Computed values

[binary-encounter-Bethe (BEB) theory on G0W0 levels//ωB97X-D3(BJ)] gaseous SnH2Et, name: ethyldihydridotin (remark: not checked against measurements): σ_ion (total, electron impact, 50 eV) = 11.4 Å², σ_ion (total, electron impact, 70 eV) = 11.5 Å², σ_ion (total, electron impact, 100 eV) = 10.7 Å², σ_ion (total, electron impact, 200 eV) = 8.02 Å², σ_ion (total, electron impact, 500 eV) = 4.49 Å², σ_ion (total, electron impact, 1000 eV) = 2.67 Å²
[hybrid DFT (HSE06)] wurtzite GaN in P63mc, B on Ga's site next to Fe on Ga's site, charge 0, spin 5/2, about C1 symmetry, nucleus: Ga with 4 N at 1.94 to 1.95 Å, 3.22 Å from the atom with the most spin (remark: the isotropic part lacks core polarization): Fermi contact term for ⁶⁹Ga = 6.81 MHz, ⁶⁹Ga anisotropic hyperfine parameter b (A∥ = a + 2b) = 1.00 MHz
[RPBE//rev-vdW-DF2] adsorbed HCOO on Ru(0001) bearing 2.9 preadsorbed trimethylenemethane (tmm) units per nm², 1.02 nm² cell, tmm: trimethylenemethane (remark: the same calculation in rev-vdW-DF2 missed its lab check on clean surfaces): formation energy relative to H2O(g), CH4(g) and H2(g) = 2.41 eV, adsorption energy relative to that on the clean surface (positive = destabilized) = 0.84 eV
[HSE06-D3(BJ)//r2SCAN+rVV10] α-AlF3(01-12) at its sixfold site, reaction Al* + 3 F* + 2 PMe3(g) → Al vacancy + AlF3(PMe3)2(g) at a top Al atom (originally bonded to 6 F), 1.92 nm² cell (remark: not checked against measurements): overall ΔE per removed atom = 3.00 eV